r²SCAN run on Ba2Pt5P (I4mm) finished: (ρλ)_max (worst transport axis) = 244 ×10⁻¹⁶ Ω m²